formula; space group; case; theory; remark; result
GeSi₄; Cm, monoclinic; neutral missing Ge atom (v_Ge) (site 2 of 2), periodic cell with 30 atoms; DFT-PBE; -; "average outward movement of the atoms coordinating the defect site -0.328 angstrom; max. displacement of host atoms 0.413 angstrom"
Mg₄SnSiO₈; F-43m, cubic; -; RPBE; doubtful: it includes the strain energy of another functional's geometry; heat of formation -2.29 eV per atom
bismuth telluride (Bi₂Te); P-3m1, trigonal; Sb-for-Bi substitution (Sb_Bi) (site 3 of 4), 1/24 substitution; DFT-PBE; -; "cell length a 4.445 angstrom; c 24.87 angstrom; average nearest-neighbor distance at the 6-coordinate dopant site 3.301 angstrom; relative change in mean atomic volume -0.315 %"
magnesium zinc oxide (MgZn₅O₆); C2, monoclinic; -; MACE-MPA-0 (machine-learned potential); without LO-TO splitting; highest phonon wavenumber at q = 0 (without LO–TO splitting) 518 cm^-1